First-principles data

| formula | space group | theory | V/N [Å^3/atom] |
|---|---|---|---|
| Al11Co13 | No. 123 | DFT-r2SCAN | 11 |